Formula & Space group & System & Theory & Calculated band gap [eV] \\
\hline
cubic HfFe$_{4}$Pt & F$\bar{4}$3m, #216 & spins up-up-down-down & r²SCAN & 0.0 \\
Mg5RhAg & P4/mmm & - & HSE12s & 0.0 \\
triclinic TlC$_{4}$O$_{2}$F$_{2}$ & P$\bar{1}$, #2 & -1.5% uniaxial strain along [010] & B3PW91 & 4.3 \\
monoclinic NbVB$_{6}$ & Cm, #8 & on the lattice of MnVB6 & HSE & 0.0 \\
monoclinic C$_{3}$H$_{3}$BrN$_{2}$S$_{3}$ & P2$_{1}$/m, #11 & -1.5% biaxial strain in the (001) plane, other dimensions held & HSE06+D3(BJ) & 2.2 \\
hexagonal HgCu$_{5}$ & P$\bar{6}$2m, #189 & - & r²SCAN & 0.0 \\
LaNiO4 & P-1 & - & MS-PBEl & 0.0 \\
trigonal TlPtAsO$_{6}$ & P312, #149 & - & HSE & 1.6 \\